First-principles data

α-cristobalite SiO2(101) with 4.9 single silanols per nm², band of the antisymmetric deformation of CH3 bonded to N (12 modes per cell) at the reacting site after the step O-H* + Mo(NMe2)4 → O-Mo(NMe2)3* + HNMe2, 1.6 nm² cell; r2SCAN+rVV10 (remark: such values missed their lab check in r2SCAN+rVV10; the product may have lower forms); ω_harm (lowest mode of the band) 1450 cm-1; ω_harm (highest mode of the band) 1504 cm-1; harmonic frequency ω seen with the IR field perpendicular to the surface plane 1486 cm-1; harmonic frequency for in-plane polarization 1471 cm-1
Si(100)-(2×1), with one NH2 and one H on each dimer, and every NH2 on the same side of the row, band of the rock of CH3 bonded to N (mixed with the rock of CH3 bonded to C; the lower in wavenumber of 2 such; 6 modes per cell) at the reacting site after the step N-H* + Hf(NEtMe)4 → N-Hf(NEtMe)3* + HNEtMe, 1.2 nm² cell; r2SCAN+rVV10 (remark: the product may have lower forms); ω_harm (lowest mode of the band) 1091 cm-1; ω_harm (highest mode of the band) 1130 cm-1
β-Si3N4(0001) with surface densities of 6.0 nm⁻² for NH2 and 6.0 nm⁻² for NH, band of the bend of NH bonded to two Si (2 modes per cell) at the reacting site before the step N-H* + SiHCl3 → N-SiHCl2* + HCl, in-plane cell area of 1.5 nm²; r2SCAN+rVV10 (remark: such values missed their lab check in r2SCAN+rVV10); ω_harm (lowest mode of the band) 1206 cm-1; ω_harm (highest mode of the band) 1220 cm-1; harmonic frequency ω seen with the IR field perpendicular to the surface plane 1220 cm-1; harmonic frequency for in-plane polarization 1210 cm-1